Calculated properties

DFT-r2SCAN gives Fe2P-type Pd$_{2}$Si (wavelength: 633, thickness: 10) a smallest principal plasma frequency ħω_p of 4.22 eV, a R(633 nm) of 51 %, a plasmonic quality factor −ε$_{1}$/ε$_{2}$ at 633 nm of 0.00, a lightness in CIE L*a*b* colour space of 77, an a* (+ red, − green) of 0.00 and a CIE 1976 colour parameter b* of -5.